Simulation summary

formula & system & functional & remark & quadrupole coupling C_Q of ¹⁷O [MHz] \\
\hline
a-InGaZnO$_{4}$ (cooling rate 270 K/ps) & O atom (bonded to 2 In, 1 Ga and 1 Zn at 1.92 to 2.24 Å), defect-free, quenched sample 7 & r2SCAN with semicore states & such values missed their lab check; a learned potential made the glass & 1.87 \\